With HSE06 on r2SCAN geometries, we obtain for an O atom (bonded to 1 In and 2 Ga; 1.66 Å from the defect) at interstitial H (charge -1; as a hydroxyl; nearest metals Zn at 2.4 Å, Ga at 2.4 Å, Ga at 2.5 Å, Ga at 2.6 Å and In at 2.7 Å) in amorphous InGaZnO4 with a low mass density of 5.53 g cm⁻³ (remark: such values missed their lab check; a learned potential made the glass; metals trap two of the electrons, and in HSE06 such forms are almost never as stable as charge +1; includes a lasting rearrangement of the glass) a ¹⁷O quadrupole coupling constant (C_Q) of 5.19 MHz.